Simulation summary

Crystal	Space group	Case	Theory	Ni solution enthalpy [eV]	Heat of solution of nickel at its solubility limit [eV]	Change in crystal volume on incorporating a single nickel impurity [Å^3]
orthorhombic NbFeSi2	Pbam, #55	dilute Ni impurity	r2SCAN	-0.96	0.08	-0.1
tetragonal Cr3Si4	I4/mmm, #139	dilute Ni impurity	r2SCAN	0.24	1.04	0.9